Task: estimate the OFR2 result for monoclinic Cd2ZnHgSe2Te2 in Cm, monoclinic (remark: doubtful: it includes the strain energy of another functional's geometry).
Answer: excess enthalpy over a mechanical mixture of R3m CdZnSeTe and R3m CdHgSeTe -2.148 meV atom⁻¹